DFT results

MoW2O9 (space group P4/mmm) | LAK (remark: doubtful: it includes the strain energy of another functional's geometry) | formation energy: -2.25 eV per atom
Mo2Re2SSe7 (space group P3m1) | rev-vdW-DF2 | formation energy: -0.42 eV per atom
Ta4Co7Cu (space group C2/m) | DFT-r2SCAN (remark: doubtful: it includes the strain energy of another functional's geometry) | formation energy: -0.03 eV per atom
trigonal lithium niobate | DFT-PBEsol (remark: doubtful: it includes the strain energy of another functional's geometry) | formation energy: -2.64 eV per atom; vs measured: formation enthalpy -1365.2 kJ/mol (hexagonal, 298 K)
Ba2SrSn3O9 (space group Cmmm) | PW91 (remark: doubtful: it includes the strain energy of another functional's geometry) | formation energy: -2.21 eV per atom
Pt3TaSe8 (space group P2/m) | DFT (LDA) (remark: doubtful: it includes the strain energy of another functional's geometry) | formation energy: -0.43 eV per atom
ordered PtS0.5Se1.5 (space group Cm) | DFT (LDA) (remark: doubtful: it includes the strain energy of another functional's geometry) | formation energy: -0.42 eV per atom
ordered PbTi0.5Hf0.5O3 (space group P4/mmm) | DFT (LDA) | formation energy: -2.79 eV per atom